crystal, case, theory, remark, result
"OH-covered Si(111), one OH per surface Si, after OH→Cl exchange of 7.8 groups per nm²", "reaction OH(surface) + 1/2 Cl2(g) → Cl(surface) + 1/2 O2(g) + 1/2 H2(g), 1.15 nm² cell", HSE06//r²SCAN+rVV10, r2SCAN+rVV10 missed its lab check on metals, mean energy of reaction for building up this coverage from zero 1.53 eV
"Ge(100)-(2×1), with one H on each dimer atom, after adsorbing 2.3 HCl per nm²", "reaction HCl(g) → HCl(surface, split or whole), 1.28 nm² cell", RPBE//r²SCAN+rVV10, "r2SCAN+rVV10 missed its lab check on metals; a rebuilt layer, which a real surface needn't reach", "mean energy of reaction for building up this coverage from zero -0.14 eV; coverage-averaged reaction energy, 1.6 nm⁻² → this coverage 0.09 eV"
"initially bare ZrN(100), after adsorbing 1.2 I per nm²", "reaction 1/2 I2(g) → I(surface), 0.84 nm² cell", r²SCAN+rVV10, not checked against measurements, mean energy of reaction for building up this coverage from zero -2.82 eV
initially clean Ru(10-10) after adsorption of 13.1 N atoms per nm², "reaction 1/2 N2(g) → N(surface), 0.92 nm² cell", RPBE//r²SCAN+rVV10, "r2SCAN+rVV10 missed its lab check; a rebuilt layer, which a real surface needn't reach; r2SCAN+rVV10's magnetism here may be an artefact", "mean energy of reaction for building up this coverage from zero 0.14 eV; coverage-averaged reaction energy, 8.7 nm⁻² → this coverage 0.73 eV"
"4H-SiC(000-1), with one H on each top C atom, after adsorbing 12.2 O per nm²", "reaction O(g) → O(surface), 0.98 nm² cell", RPBE//r²SCAN+rVV10, "r2SCAN+rVV10 missed its lab check on metals; a rebuilt layer, which a real surface needn't reach; on the hexagonally stacked one of this polytype's two terraces", mean energy of reaction for building up this coverage from zero -5.51 eV
7.5 HF/nm² adsorbed on hydroxylated monoclinic ZrO2(001) with an initial bridging-OH coverage of 7.5 nm⁻², "reaction HF(g) → HF(surface, split or whole), 1.07 nm² cell", rev-vdW-DF2//r²SCAN+rVV10, "not checked against measurements; a rebuilt layer, which a real surface needn't reach", "mean energy of reaction for building up this coverage from zero -1.30 eV; coverage-averaged reaction energy, 5.6 nm⁻² → this coverage -1.17 eV"
initially clean Rh(100) after adsorption of 20.9 Cl atoms per nm², "reaction Cl(g) → Cl(surface), 1.15 nm² cell", r²SCAN+rVV10, "this method missed its lab check; a rebuilt layer, which a real surface needn't reach; its electronic state is in doubt; r2SCAN+rVV10's magnetism here may be an artefact", mean energy of reaction for building up this coverage from zero -2.71 eV
initially clean Ir(100) after adsorption of 13.6 N atoms per nm², "reaction NH3(g) → N(surface) + 3/2 H2(g), 1.18 nm² cell", rev-vdW-DF2//r²SCAN+rVV10, "r2SCAN+rVV10 missed its lab check; a rebuilt layer, which a real surface needn't reach", mean energy of reaction for building up this coverage from zero 1.21 eV